Computed values

HSE06 on r2SCAN geometries predicts that an O atom (bonded to 1 In and 2 Zn; 3.79 Å from the defect) at interstitial H (charge +1; as a hydroxyl; nearest metals In at 2.5 Å, Ga at 2.5 Å, Zn at 2.5 Å, In at 2.5 Å and In at 3.0 Å) in amorphous InGaZnO4 (remark: such values missed their lab check; a learned potential made the glass) has a ¹⁷O quadrupolar coupling constant C_Q of 6.09 MHz.